At the rev-vdW-DF2 level, adsorbed C2H5 on Si-terminated C54-TiSi2(111) shows a q_Bader(ads) of -0.64 e, a work function change upon adsorption at one adsorbate per 1.36 nm² of -0.29 eV and a wavenumber of the stiffest harmonic adsorbate mode of 3006 cm^-1. At the rev-vdW-DF2 level, SiHCl adsorbed on Mo(321) shows a q_Bader(ads) of -0.61 e, a work function change upon adsorption at one adsorbate per 1.11 nm² of 0.34 eV and a wavenumber of the stiffest harmonic adsorbate mode of 1392 cm^-1. At the rev-vdW-DF2 level, CH3N(CH2)CH2 adsorbed on the Al/Rh-terminated RhAl(110) surface shows a q_Bader(ads) of -0.62 e, a work function change upon adsorption at one adsorbate per 1.01 nm² of -0.75 eV and a wavenumber of the stiffest harmonic adsorbate mode of 3021 cm^-1. At the rev-vdW-DF2 level, SiHN(C(CH3)(NCH3))(CH3) on NiSi2(111) with Si termination shows a q_Bader(ads) of -0.11 e, a work function change upon adsorption at one adsorbate per 1.15 nm² of -1.46 eV and a wavenumber of the stiffest harmonic adsorbate mode of 3056 cm^-1.